Simulation summary

As1 Ba2 Li2 Sb1 (space group P-6m2, No. 187), V(Ba) by r2SCAN+rVV10 with HSE06 band edges (remark: further charges may be stable) → (-/2-) thermodynamic transition level above the valence band edge 0.48 eV, (-/2-) thermodynamic transition level below the conduction band edge 0.87 eV